| compound | case | theory | remark | F-P distance at the transition state (a bond that the reaction breaks) [Å] |
|---|---|---|---|---|
| bare GaN(10-10) | etch step PF3(g) → F (on 1 Ga) + PF2 (on 1 Ga and 1 N), with the surface's Ga-N formed, and Ga-N parted (PF3 breaking its P-F bond), 0.99 nm² cell | r2SCAN+rVV10 | the saddle covers only a later part of the step | 1.75 |